Compound  Space group  Case  Method  Shortest Ru–C separation, defect charge -4 [Å]
Si2CN4  No. 41  Ru(i) center  DD-RSH-CAM  1.95